DFT results

## clean Si(100)-p(2×2) with buckled dimers, Si atom (bonded to O and 3 C) of intact adsorbed SiMe3(OMe), adsorbate coverage of 0.85 per nm²
r2SCAN ΔSCF on r2SCAN+rVV10 geometries results
remark: its lab check passed, but had no case like this; at best metastable, as a reacted form is lower
silicon 2p3/2 ionisation energy referred to the adsorbate-free surface's vacuum level after calibration against a single measured line: 107.08 eV
ΔE_B(Si 2p3/2) relative to the substrate line: 2.84 eV
Si 2p3/2 CLS in the initial-state approximation, relative to the substrate peak: 1.08 eV
final-state contribution to the Si 2p3/2 core-level shift relative to the substrate peak: 1.76 eV